Calculated properties

[r2SCAN meta-GGA] LiOsMoO6 (#150): energy of formation = -1.74 eV/atom
[r2SCAN+rVV10] RbLaO2 (R-3m): energy of formation = -2.88 eV/atom
[r2SCAN meta-GGA] CsCuNpSe2S (#63): energy of formation = -1.47 eV/atom
[r2SCAN meta-GGA] Ra2FeMoO6 (#225): energy of formation = -2.47 eV/atom
[r2SCAN+U] Al3CrO6 (#2): energy of formation = -3.13 eV/atom
[r2SCAN+U] thortveitite-type Mg2As2O7: energy of formation = -2.14 eV/atom
[r2SCAN meta-GGA] Os2Al3 (#139): energy of formation = -0.56 eV/atom
[r2SCAN meta-GGA] K2ThO3 (#193): energy of formation = -2.67 eV/atom
[r2SCAN+rVV10] KNi2O3 (#166): energy of formation = -1.31 eV/atom
[r2SCAN meta-GGA] YOBr (P4/nmm): energy of formation = -3.24 eV/atom
[r2SCAN+rVV10] GaAsO3 (#4): energy of formation = -1.66 eV/atom
[r2SCAN meta-GGA] SrMn7O12 (#204): energy of formation = -2.23 eV/atom
[r2SCAN meta-GGA] Ta2Co3OsBe2 (#224): energy of formation = -0.21 eV/atom
[r2SCAN meta-GGA] Ca2Pd5Zn12 (Cm): energy of formation = -0.45 eV/atom
[HSE06 hybrid DFT] Pb2MgF6 (#136): energy of formation = -2.76 eV/atom
[HSE06 hybrid DFT] kesterite Cu2ZnGeS4: energy of formation = -0.59 eV/atom
[r2SCAN meta-GGA] TlC4N3 (P-1): energy of formation = 0.39 eV/atom
[r2SCAN+rVV10] AgTcO4 (#121): energy of formation = -1.19 eV/atom
[HSEsol] MgCd2WO6 (#12): energy of formation = -1.93 eV/atom
[r2SCAN meta-GGA] Rb3HgF5 (P4/mmm): energy of formation = -2.46 eV/atom
[r2SCAN+U] LiCa4MnRu2O12 (#14): energy of formation = -2.31 eV/atom
[r2SCAN meta-GGA] La3RhAu4Zn (#38), without spin polarization: energy of formation = -0.81 eV/atom
[r2SCAN meta-GGA] Ce2CrN3 (#71): energy of formation = -1.48 eV/atom
[r2SCAN meta-GGA] Rb2OsTaO6 (#186): energy of formation = -2.09 eV/atom
[r2SCAN meta-GGA] LuCu5S4 (Pmc21): energy of formation = -0.71 eV/atom
[r2SCAN meta-GGA] NaZnBi (#186): energy of formation = -0.29 eV/atom
[DFT (PBE)] La3Ni3SbAs2 (#63): energy of formation = -1.00 eV/atom
[r2SCAN meta-GGA] Co4Si (#164): energy of formation = 0.10 eV/atom
[r2SCAN meta-GGA] Nb2BP (#194): energy of formation = -0.94 eV/atom
[r2SCAN meta-GGA] AlPO4 (P21): energy of formation = -2.85 eV/atom; vs lab value: AlPO4 (hexagonal, P3121): formation enthalpy = -1734 kJ/mol (298.15 K)
[r2SCAN+U] Mg3Mn2VO6 (#5): energy of formation = -2.52 eV/atom
[r2SCAN+rVV10] Cs2LiScI6 (#225): energy of formation = -1.59 eV/atom